Simulation summary

When Ba2 Br5 Cl1 In1 Tl1 (space group P1, no. 1) is calculated with GGA-PBEsol, the electron band mass is 1.17 m_e.
We ran AM05 on SrNb2O6 (space group C2/m) and found that its electron band mass is 1.08 m_e.
We ran TM on As1 O3 Sc1 (space group R3m, no. 160) and found that its electron band mass is 0.97 m_e.
We ran GGA-PBEsol on O4 Si1 Sn1 (space group P2/c, no. 13) and found that its electron band mass is 0.28 m_e.
When O6 Si1 Sn1 Zn2 (space group R3, no. 146) is calculated with MGGAC, the electron band mass is 0.28 m_e.
We ran GGA-PBEsol on Mg3Se2Te (space group Imm2) and found that its electron band mass is 0.18 m_e.
We ran GGA-PBEsol on Ba3 O1 S2 Se2 Si1 (space group Cm, no. 8) (remark: doubtful: two programs disagree under PBEsol) and found that its electron band mass is 0.91 m_e.
We ran r²SCAN on Ge1 S4 Si1 (space group I-4, no. 82) and found that its electron band mass is 0.96 m_e.